First-principles data

When an In atom (neighbours O at 2.16, 2.18, 2.18, 2.25, 2.26 and 2.31 Å; nearest metal Zn at 3.03 Å; 4.94 Å from the defect) at an O vacancy (charge +1; the missing O was bonded to 1 In and 3 Zn; nearest metals Zn at 1.9 Å, In at 1.9 Å, Zn at 2.3 Å, Zn at 2.5 Å and Zn at 3.5 Å) in a-In–Ga–Zn–O with cation ratio In:Ga:Zn = 1:1:2 is calculated with LAK on r2SCAN geometries (remark: a learned potential made the glass; this form is never the stable one in HSE06), the net s spin on the atom (in its PAW sphere) is 0.001 electrons, the net p spin on the atom (in its PAW sphere) is 0.001 electrons and the net d spin on the atom (in its PAW sphere) is 0.000 electrons.